First-principles data

Within r2SCAN+rVV10, antipolar orthorhombic (Pbca) Hf0.5Zr0.5O2 with Ca on 6.25% of the cation sites and compensating vacancies on 3.12% of the O sites (clamped to the polar phase's (111) plane at -2% biaxial strain, in its own lowest orientation, one quasi-random Hf15Zr15Ca2O62 cell) is found to have a Q_Bader(Ca), mean of 1.59 e, a Q_Bader(Hf), mean of 2.72 e, a Q_Bader(Zr), mean of 2.68 e and a Q_Bader(O), mean of -1.36 e.